Q: What does rev-vdW-DF2 on r2SCAN+rVV10 geometries give for the reaction Si-C + HBr → Si-Br + H-C of one molecule with one Si-C bond in amorphous SiCN:H with a hydrogen content of 39 at.% (simulation cell Si36N22C28H54) (at one 1.87 Å bond picked for a low product, with the attacked Si bonded to 1 H, 1 N and 2 C, and the leaving C to 4 Si at angles of 104°, 108° and 129° to the bond) (remark: not checked against measurements; the glass is a bond-switching model)?
A: The energy of the molecular precursor state relative to the gas-phase molecule plus the empty glass is -0.44 eV.